DFT results

Si vacancy decorated with 3 H atoms near the interface of SiO₂ on Si-strained Si₀.₇₅Ge₀.₂₅(001), 3.5 Å into the Si0.75Ge0.25 from interface 1 by DFT (r2SCAN) (remark: one site in one model; a nearby site is lower; a lower state of another sort isn't counted; includes a wider rearrangement of the stack; not checked against measurements) → binding energy (positive if bound) relative to 3 separate atoms of interstitial H 8.3 Å into the Si0.75Ge0.25 (Fermi level at the VBM of Si0.75Ge0.25) 5.98 eV, binding energy (positive if bound) relative to 3 separate atoms of interstitial H 8.3 Å into the Si0.75Ge0.25 (Fermi level at mid-gap of Si0.75Ge0.25) 6.57 eV